First-principles data

Formula  Symmetry  System  Theory  Remark  Result
zincblende BeSe  -  -  LAK  -  V/N 17.6 Å^3/atom
tantalum molybdenum nitride TaMoN₂  P3m1  neutral Hᵢ, calculated in a cell of 32 atoms  vdW-DF-C09  -  DOS near EF (about ±0.4 eV) 0.308 states/eV per atom
Zr₂CS MAX phase  -  neutral Va_C, calculated in a cell of 32 atoms  PBEsol  -  average nearest-neighbor outward relaxation at the defect site 0.074 Å; largest displacement of a host atom 0.074 Å
AgAlS2  P3m1  Sc substituting for Al, 1 in 9  PBE  doubtful: it includes the strain energy of another functional's geometry  substitution energy E_sub -1.80 eV
hafnium oxide HfO₂  C2/m  (100) facet, 12.6 Å thick layer  PBE  -  surface energy γ 1.58 J m⁻²
gallium aluminum arsenide Ga₂AlAs₃  Cm  neutral Va_As (next to 1 Al and 3 Ga), 30-atom supercell at -1% (001) epitaxial strain  PBEsol  -  average nearest-neighbor outward relaxation at the defect site -0.363 Å; largest displacement of a host atom 0.477 Å
Y₂O₂BrCl  P4mm  -  SevenNet-0 (machine-learned potential)  doubtful: the cell and its end members may not have kept one structure  ΔE_mix vs. P4/nmm YOCl and P4/nmm YOBr 6.219 meV atom⁻¹
GaAl₄PSb₄  R3m  -  MACE-MPA-0+D3(BJ) (machine-learned potential)  -  lowest optical-branch frequency at the BZ center (negative for an imaginary mode) 36.01 cm-1